Pt4Ag2Se3S3 [P3m1] by HSE06 -> volume per atom 20 Å3/atom
RbCaH6N3 [C2/c], neutral vacancy on the N sublattice (V_N) (4-fold site), 44 atoms per supercell by LDA (remark: doubtful) -> total magnetic moment per cell 0.002 μ_B, maximum site-projected spin moment 0.000 μ_B